Computed values

rutile MgF2 (P42/mnm), Cr on Mg's site by DD-RSH-CAM (remark: this charge state isn't settled) => d$_{min}$(Cr–F), q = +2 1.78 angstrom, chromium displacement from the lattice site in the +2 charge state 0.00 angstrom, d$_{min}$(Cr–F), q = +1 1.90 angstrom, chromium displacement from the lattice site in the +1 charge state 0.00 angstrom, d$_{min}$(Cr–F), q = 0 2.00 angstrom, chromium displacement from the lattice site in the 0 charge state 0.00 angstrom